Pb2RuBiO6 [P21/c] by PBEsol (remark: not the ground state) => minimum optical phonon frequency ω_min at the Γ point (imaginary modes negative) 36.16 cm⁻¹
NbPt3, (100) film, about 9 Å thick by HSE06 => DOS within ~0.2 eV of EF 0.454 states/eV per atom
Ti5Ni6Al [Immm], (001) surface, t_film = 12.0 Å by vdW-DF2 => E_vac − EF 4.23 eV
Ba6ZrO8 [Fm-3m] by evGW0@PBEsol => theoretical bandgap energy 4.18 eV
Cu7Zn2Ga2 [Imm2] by r2SCAN+rVV10 => theoretical bandgap energy 0.00 eV
Ta3Te2 [I4/mmm] by rVV10 => ΔHf -0.16 eV/atom
Fr3Bi [Fm-3m], tin atom occupying a bismuth lattice site, 1 of 8 replaced by r2SCAN => substitution energy E_sub 1.69 eV
FeCoPd4Ni5 [Cm] by r2SCAN => total magnetic moment per atom 0.92 Bohr magnetons per atom
BeZnS2 [Pna21], (100) surface, t_film = 15.5 Å by WC => electron affinity χ 3.13 eV
CaMg6VO8 [P4/mmm], neutral Mg vacancy (site 2 of 3), 32-atom cell by r2SCAN (remark: doubtful: the cell's symmetry or starting geometry may have kept it from a lower structure) => average outward relaxation of the first-neighbor shell around the defect 0.186 Å, maximum host-atom displacement Δr_max 0.276 Å
HfPt3S8 [C2/m], bismuth atom occupying a platinum lattice site (site 2 of 2), 1 of 9 replaced by HSE06+D3(BJ) (remark: doubtful: a hybrid seldom loses a moment, so this one has probably kept a false state from its start) => theoretical widest band gap in the vicinity of the Fermi level 0.697 eV, theoretical highest occupied to lowest unoccupied eigenvalue gap 0.000 eV, total spin magnetic moment of the cell 0.000 μB, maximum local spin moment 0.000 μB
dhcp iron(I) hydride, (11-20) surface, t_film = 3.9 Å by HISS (remark: doubtful: the cells may be in different spin or electronic states, so their differences needn't come from the stated change) => E_vac − EF 3.41 eV
Ge3O4 [Pbam], (010) surface, t_film = 8.4 Å by r2SCAN => electron affinity χ 3.80 eV
rubidium pentafluoroantimonate(III) [Cmcm] by r2SCAN => unit-cell parameter a 6.401 Å, b 13.67 Å, lattice constant c 6.818 Å, mass per unit volume 4.315 g/cm³, mean nearest-neighbor separation 2.248 Å, minimum distance between any two atoms 1.963 Å
elemental iron [Fm-3m] by r2SCAN (remark: doubtful) => maximum local spin moment 2.928 μB [lab value: Fe (γ (fcc)): ordered moment 0.7 μB (for Fe, precipitates in fcc copper, 1.5-4.6 K, neutron diffraction)]
In2Al5P2As5 [Cm], lead atom occupying an indium lattice site (next to 4 As), 1 of 6 replaced by BEEF-vdW => substitution energy E_sub 1.38 eV
AgP2VS6, magnesium atom occupying a phosphorus lattice site in a sheet, 1 of 4 replaced by r2SCAN+D3(BJ)-ATM (remark: not the ground state; doubtful) => electron affinity χ 5.88 eV
Th2Al2C3 [Pnnm], (010) surface, 17.3 Å film by r2SCAN+SOC => DOS within ~0.2 eV of EF 0.187 states/eV per atom
UFeSi [Pnma] by PBEsol => DOS within ~0.4 eV of EF 1.560 states/eV per atom
Ti4VAl2C3 [R3m] by PBEsol => DOS within ~0.4 eV of EF 0.407 states/eV per atom
V2RhC [R3m], (11-20) surface, t_film = 5.7 Å by r2SCAN => DOS within ~0.2 eV of EF 0.871 states/eV per atom
Bi2SnO5 [Cmc21] by SOGGA (remark: doubtful: it includes the strain energy of another functional's geometry) => ΔHf -1.35 eV/atom
HfPt2Cu, film with its surfaces parallel to the (100) planes, thickness ≈ 8 Å, indexed as {110} in the underlying tetragonal cell, Li substituted for the outermost Cu by PBEsol => mean nearest-neighbor separation 2.742 Å, separation of the outermost nuclei along the surface normal 7.400 Å, distance from a substituted site to the nearest host atom in the film 2.953 Å
Co3Si [Pm-3m], (111) surface, t_film = 11.9 Å by PBEsol => theoretical bandgap energy 0.00 eV [lab value: bulk Co3Si (phase not stated): band gap 0 eV (metallic, no gap)]